a-InGaZnO4 model prepared by cooling at 3 K/ps, Ga atom (bonded to 4 O at 1.79 to 1.89 Å), defect-free quenched configuration #4 by HSE06 on r²SCAN geometries (remark: such values missed their lab check; a learned potential made the glass) -> quadrupole coupling C_Q of ⁷¹Ga -15.6 MHz
hexagonal BN, W interstitial by HSE06 hybrid DFT -> distance from the W atom to its nearest neighbour, N (charge +3) 2.23 Å, distance from the W atom to its nearest neighbour, N (charge +2) 2.23 Å, distance from the W atom to its nearest neighbour, N (charge +1) 2.25 Å, distance from the W atom to its nearest neighbour, B (charge 0) 2.28 Å
gaseous AlF2(C2H4), name: (ethylene)difluoroaluminium by ωB97M-V//ωB97X-D3(BJ) (remark: not checked against measurements) -> adiabatic electron affinity 1.83 eV
zinc-blende GaP, Ge incorporated on the Ga sublattice, defect charge +1, concentration 1e20 cm⁻³, carrier-phonon scattering not included by r²SCAN + T-matrix and Boltzmann transport (remark: this method missed its lab check on dopants that give free carriers; the defect's scattering is probably a little low) -> mean phonon-defect scattering rate from the force-constant change alone (0.5 THz) 0.00052 ns⁻¹, mean phonon-defect scattering rate from the force-constant change alone (1 THz) 0.0087 ns⁻¹, mean phonon-defect scattering rate from the force-constant change alone (1.5 THz) 0.049 ns⁻¹, mean phonon-defect scattering rate from the force-constant change alone (2 THz) 0.27 ns⁻¹, mean phonon-defect scattering rate from the force-constant change alone (3 THz) 6.9 ns⁻¹